At the r2SCAN on r2SCAN+rVV10 geometries level, Ce substituting for Zn at the 180° domain wall on (21-30) in wurtzite ZnO (IDB* structure, kink-kink separation 2.5 cells, kink-mediated wall motion using the existing kinks, defect charge state q = +2, areal density 1/(89 Å²) on the wall) (remark: not checked against measurements; one structure has almost no gap; uncorrected for its images' field, which can attract the wall) shows a domain-wall step barrier through the defect, easier direction of 0.066 eV, an energy barrier for the DW to step through the point defect, hard direction of motion of 0.068 eV, an overall DW propagation barrier across the defect site (easier direction) of 0.734 eV and an overall DW propagation barrier across the defect site (harder direction) of 0.746 eV.
At the r2SCAN+rVV10 level, an O vacancy at the 180° domain wall on (010) in polar orthorhombic (Pca2₁) ZrO2 (tetragonal motif maintained across the boundary, polar layers not offset, defect with charge 0 at (0.25, 0.25, 0.25) in the paraelectric parent cell, O site in 4-fold coordination, 54 Å² of boundary per defect, boundary motion via O ions shifting inside their own cation tetrahedra) (remark: not checked against measurements) shows a domain-wall step barrier through the defect, easier direction of 0.127 eV, an energy barrier for the DW to step through the point defect, hard direction of motion of 0.127 eV, an overall DW propagation barrier across the defect site (easier direction) of 0.165 eV, an overall DW propagation barrier across the defect site (harder direction) of 0.167 eV and a DW migration barrier, defect-free, same wall area of 0.096 eV.
According to PBEsol on r2SCAN+rVV10 geometries, La-for-Hf substitution at the (010)-plane 180° ferroelectric domain wall in o-phase (Pca2_1) HfO2 (with the tetragonal pattern reversed and the polar layers in register, which is locally Pbca, at +1% biaxial strain across the polar axis, charge -1, defect at (0, 0, 0) of the non-polar parent's cell, one defect per 53 Å² of wall, wall moving with oxygen crossing the cation plane) (remark: not checked against measurements; uncorrected for its images' field, which can attract the wall) has a domain-wall step barrier through the defect, easier direction of 0.816 eV, an energy barrier for the DW to step through the point defect, hard direction of motion of 0.888 eV, an overall DW propagation barrier across the defect site (easier direction) of 0.937 eV and an overall DW propagation barrier across the defect site (harder direction) of 1.017 eV.
According to r2SCAN on r2SCAN+rVV10 geometries, Al-for-Hf substitution at the (010)-plane 180° ferroelectric domain wall in o-phase (Pca2_1) HfO2 (tetragonal pattern preserved, polar layers aligned, ε = +1% biaxial ⊥ polar axis, q = -1, site (0, 0, 0) in the non-polar parent cell, 53 Å² of wall per defect, O kept within its cation tetrahedron during wall motion) (remark: not checked against measurements; uncorrected for its images' field, which can attract the wall) has a domain-wall step barrier through the defect, easier direction of 0.052 eV, an energy barrier for the DW to step through the point defect, hard direction of motion of 0.337 eV, an overall DW propagation barrier across the defect site (easier direction) of 0.859 eV and an overall DW propagation barrier across the defect site (harder direction) of 0.860 eV.